r2SCAN meta-GGA run on TiSiC2 (space group P63mc) finished: me* = 0.41 mₑ
TASK run on Pb₂MgHgS₄ (space group Pmm2, orthorhombic) (remark: doubtful: the gap is so narrow that the bands may be inverted) finished: me* = 0.22 mₑ
r2SCAN meta-GGA run on tetragonal SrSnO3 (space group I4/mcm), -1.2% uniaxial strain along [110] finished: me* = 0.30 mₑ
HLE17 run on ZnTe (space group P6₄22, hexagonal), biaxial ε∥ = -2.4%, (11-20) plane finished: me* = 0.09 mₑ [expt.: unstrained ZnTe (F-43m): electron mass = 0.12 m_e (average weighted mass)]
rVV10 run on C₁₈H₁₄O₂Se₂ (space group P-1, triclinic), ε_biax = +3% in the (001) plane, all other strains zero (remark: doubtful) finished: me* = 1.03 mₑ
HISS+SOC run on CBr₄ (space group I-42m, tetragonal), at 3 gigapascals finished: me* = 0.87 mₑ
r2SCAN meta-GGA run on Cu2ScInS4 (space group P2221) finished: me* = 0.33 mₑ
HSE06 hybrid DFT run on KAgO₂ (space group Pmmm, orthorhombic), biaxial ε∥ = -3%, (001) plane finished: me* = 0.71 mₑ
rVV10 run on C₁₀H₂₂MgN₄O₁₆P₄ (space group P-1, triclinic) (remark: doubtful) finished: me* = 4.97 mₑ
r2SCAN+D3(BJ) run on GeHF₃ (space group P6₃, hexagonal), at 8 gigapascals (remark: doubtful: two programs disagree under rVV10) finished: me* = 2.93 mₑ
r2SCAN meta-GGA run on C-type Lu₂Si₂O₇, applied [001]–[010] shear of +1.12% finished: me* = 0.48 mₑ
WC run on NaFeAlH₆ (space group P312, trigonal), biaxial ε∥ = +1.5%, (0001) plane finished: me* = 1.14 mₑ
MN15-L run on Li₂Ta₂SeTe₃ (space group P3m1, trigonal) finished: me* = 0.44 mₑ
r2SCAN+D3(BJ) run on C₄H₂₀Cl₆Ir₂O₆ (space group P-1, triclinic), +3% strain along the [100] axis, no transverse cell relaxation (remark: doubtful) finished: me* = 4.25 mₑ
r2SCAN+SOC run on RbAu₂PSe₄ (space group I222, orthorhombic), biaxial ε∥ = +0.75%, (001) plane finished: me* = 0.75 mₑ
BEEF-vdW run on HgI (space group I4/mmm), at 0.5 GPa finished: me* = 0.21 mₑ
rev-vdW-DF2 run on N (space group P63/mmc), at 0.5 GPa finished: me* = 1.61 mₑ
DFT-LDA run on Rb₂Ag₂ZrSe₄ (space group C222, orthorhombic) finished: me* = 0.31 mₑ
r2SCAN meta-GGA run on C₁₈H₁₀Cl₂O₂S₂ (space group P-1, triclinic), -1.5% axial strain in the [100] direction finished: me* = 6.61 mₑ
rev-vdW-DF2 run on La4SiGeBr4 (space group P2/m), +2.4% shear strain between [100] and [010] (remark: doubtful: the gap is so narrow that the bands may be inverted) finished: me* = 0.32 mₑ
DFT-LDA run on C₆H₈Te₄ (space group P1, triclinic), at 4 gigapascals finished: me* = 0.71 mₑ
PBEsol+D3 run on Cd₄Zn₄Se₇Te (space group Pmm2, orthorhombic), applied [001]–[100] shear of +3% finished: me* = 0.07 mₑ
r2SCAN+D3(BJ) run on La₂GeBr₂ (space group P-3m1, trigonal), applied [1-100]–[11-20] shear of +2.25% (remark: doubtful) finished: me* = 0.35 mₑ
r2SCAN+D3(BJ)-ATM run on C₆I₆ (space group P2₁/c, monoclinic), biaxial ε∥ = -2.25%, (001) plane finished: me* = 0.62 mₑ
r2SCAN+D3(BJ) run on C6Al2Cl10N2Se4 (space group P-1) (remark: doubtful) finished: me* = 2.11 mₑ
r2SCAN+D3(BJ) run on C₂₈H₂₄N₂O₄S₄ (space group P-1, triclinic), at 2 gigapascals finished: me* = 1.67 mₑ
r2SCAN+rVV10 run on C₁₄H₁₂N₂O₄ (space group P-1, triclinic) (remark: doubtful: the cell may not be fully relaxed) finished: me* = 2.85 mₑ
r2SCAN meta-GGA run on Cd₃Zn₄Te₇ (space group Cm, monoclinic) finished: me* = 0.10 mₑ
r2SCAN meta-GGA run on Zn₂CdO₃ (space group Cmc2₁, orthorhombic) finished: me* = 0.13 mₑ
r2SCAN meta-GGA run on CdPb₃S₃Se (space group R3m, rhombohedral), at the lattice parameters of MgPb₃S₃Se finished: me* = 0.27 mₑ
DFT (PBEsol) run on Zr3HfO8 (space group Pmm2), +4.5% shear strain between [100] and [010] finished: me* = 0.76 mₑ
DFT (PBEsol) run on KAg₂AuS₂ (space group C2/c, monoclinic) finished: me* = 0.39 mₑ